At the rev-vdW-DF2 level, Mo(CO)(NO) adsorbed on Mo(110) shows a d_C–O of the adsorbed species of 1.30 Å, a d_Mo–N of the adsorbed species of 2.09 Å and a d_N–O of the adsorbed species of 1.44 Å.
At the rev-vdW-DF2 level, Al(CH3CH(CH3)O)(N(CH3)2)2 adsorbed on Al-terminated γ-TiAl(110) shows a d_C–O of the adsorbed species of 1.46 Å, a r_max(Al–N), adsorbate-internal bonds of 1.99 Å and a r_max(C–N), adsorbate-internal bonds of 1.48 Å.